Simulation summary

Crystal & Symmetry & Case & measured & Functional & Remark & Result \\
\hline
Nb$_2$VGe$_2$ & P4/mbm, No. 127 & - & - & GGA-PBE & - & largest spin moment on one atom 0.350 μB \\
hcp thulium & - & +3% (0001) biaxial strain, out-of-plane dimension fixed & unstrained Tm (hexagonal, P63/mmc): ordered moment = 7 μB (for Tm, neutron diffraction) & DFT-LDA & - & largest spin moment on one atom 1.171 μB; energy relative to the unstrained cell 11.06 meV/atom; mean in-plane stress, positive in tension 2.043 GPa \\
chromium(III) fluoride & R$\bar{3}$c, No. 167 & - & ordered moment = 3 μB (for Cr, 4.2 K) & LAK & - & largest spin moment on one atom 2.848 μB \\
ordered Hf$_{0.5}$Ti$_{0.5}$NbO$_4$ & Cmm2, No. 35 & - & - & GGA-PBEsol & - & largest spin moment on one atom 0.488 μB \\
Cd4Mn2Se3Te3 & Pm & -2.4% biaxial strain in the (001) plane & - & HSE & - & largest spin moment on one atom 4.498 μB \\
CoBrCl & - & atomically thin sheet & - & HSE & - & largest spin moment on one atom 2.643 μB \\
K3Fe2Cl7 & I4/mmm & - & - & GGA-PBE & - & largest spin moment on one atom 3.485 μB \\
WHfV$_2$O$_8$ & Cmmm, No. 65 & constrained to the WTiV$_2$O$_8$ lattice & - & DFT-LDA & - & largest spin moment on one atom 1.010 μB \\
Gd$_3$Ag$_2$P$_4$ & Pnnm, No. 58 & - & - & PBE+U & - & largest spin moment on one atom 6.880 μB \\
V$_4$Ni$_2$C & Fd$\bar{3}$m, No. 227 & - & - & GGA-PBE & - & largest spin moment on one atom 0.000 μB \\
La2FeAlO6 & R-3 & +1.6% biaxial strain in the (0001) plane & - & GGA-PBE & - & largest spin moment on one atom 4.001 μB \\
CaRuO$_2$Se & P4/mmm, No. 123 & 15 GPa & - & PW91 & doubtful & largest spin moment on one atom 0.001 μB \\